{"formula": "amorphous In-Ga-Zn oxide (In:Ga:Zn = 4:1:1)", "case": "In atom (bonded to 6 O; 3.72 Å from the defect) at an O vacancy with one H 3.6 Å away (charge -1; as H on metal; the missing O was bonded to 2 In, 1 Ga and 1 Zn; the metals nearest to the vacant site are Zn at 1.8 Å, In at 1.8 Å, Zn at 2.5 Å, In at 2.7 Å and In at 3.5 Å)", "xc": "r²SCAN", "remark": "such values missed their lab check, which had only other elements; a learned potential made the glass; it may ionize in a larger cell; metals trap two of the electrons, and in HSE06 such forms are almost never as stable as charge +1", "C_Q (e²qQ/h) of ¹¹⁵In [MHz]": 159, "EFG asymmetry parameter η": 0.77}
{"formula": "rhombohedral lead zirconate titanate 50/50", "sg": "R3m", "case": "manganese-for-titanium substitution (Mn_Ti)", "xc": "HSE", "remark": "this charge state isn't settled", "nearest-neighbour Mn–O distance, charge state +3 [Å]": 1.86, "distance of the Mn atom from the lattice site, charge +3 [Å]": 0.18, "nearest-neighbour Mn–O distance, charge state 0 [Å]": 1.88, "distance of the Mn atom from the lattice site, charge 0 [Å]": 0.11, "nearest-neighbour Mn–O distance, charge state -1 [Å]": 1.92, "distance of the Mn atom from the lattice site, charge -1 [Å]": 0.09}
{"formula": "C interstitial (C_i) near the interface, nitrided SiO2 on 4H-SiC polar faces", "case": "0.4 Å into the 4H-SiC from interface 1, the Si face, (0001), of 4H-SiC against nitrided SiO2, bonded to 4 Si at charge +2, bonded to 4 Si at charge -2, Fermi level at the VBM of 4H-SiC, against graphite", "xc": "r²SCAN", "remark": "one site in one model; the defect moves or rebonds away from this site; not checked against measurements", "ΔE_f, charge state +1 [eV]": 3.86, "ΔE_f, charge state 0 [eV]": 4.82, "ΔE_f, charge state -1 [eV]": 6.57, "ΔE_f, charge state -2 [eV]": 8.94}
{"formula": "As-on-Ga substitution close to the interface of a pseudomorphic In0.5Ga0.5As layer on InP(001)", "case": "2.3 Å into the In0.5Ga0.5As from interface 1, at a site bonded to 4 As", "xc": "r²SCAN", "remark": "one site in one model; one charge is only metastable; the same calculation in HSE06 missed its lab check", "Fermi level position above the In0.5Ga0.5As VBM where the stable charge state changes between +2 and +1 [eV]": -0.07, "Fermi level position above the In0.5Ga0.5As VBM where the stable charge state changes between +1 and 0 [eV]": 0.24}
{"formula": "amorphous ZrF4 model", "case": "reaction Zr* + F* + C2H6(g) → Zr(C2H5)* + HF(g) at a top Zr atom (originally bonded to 6 F), 1.39 nm² cell", "xc": "rev-vdW-DF2//r2SCAN+rVV10", "remark": "not checked against measurements; one site of one small amorphous model", "reaction energy of the ligand uptake step [eV]": 2.24}
{"formula": "pristine NiAl (110) facet", "case": "surface Al atom (bonded to 6 Ni and 4 Al, and to Mg of the adsorbate; 0.1 Å below the adsorbate-free surface's top heavy atom) beside adsorbed MgCp2 (with a ligand detached from its metal), coverage 1.08 per nm²", "xc": "PBEsol ΔSCF on r2SCAN+rVV10 geometries", "remark": "its lab check passed, but had no case like this; partly dissociated, with a bond stretched by over 18%; its calibration, in a metal, may not carry over", "BE(Al 2p3/2) relative to the Fermi edge with single-line experimental calibration [eV]": 72.38}
{"formula": "α-cristobalite SiO2(101) with 4.9 OCH3 per nm²", "case": "surface O atom (bonded to H and Si; donating an H bond to O; 1.2 Å below the adsorbate-free surface's top heavy atom) beside reacted H2O (split into CH4O (with CH3 from the slab, with no bond to the surface) and H (on O)), coverage 0.61 per nm²", "xc": "PBEsol ΔSCF on r2SCAN+rVV10 geometries", "remark": "its lab check passed, but had no case like this; other products may be lower", "binding energy E_b of the oxygen 1s level with respect to the vacuum level of the surface without adsorbates (calibrated to one measured line) [eV]": 536.60, "O 1s binding energy shift relative to the substrate peak [eV]": -0.26}
{"formula": "cubic cobalt metal", "sg": "Fm-3m", "case": "atomic chlorine adsorbed on the (111) surface, unreconstructed, with the B step (close-packed, with a triangular microfacet), on the vicinal (332) surface with terraces 11.3 Å wide, one Cl per 7.3 Å of step, with Cl in the terrace's middle, in an hcp hollow, bonded to 3 Co of the terrace", "xc": "GGA-PBEsol", "Δz above the unrelaxed top layer of the terrace [Å]": 1.77, "minimum Cl-Co distance [Å]": 2.28}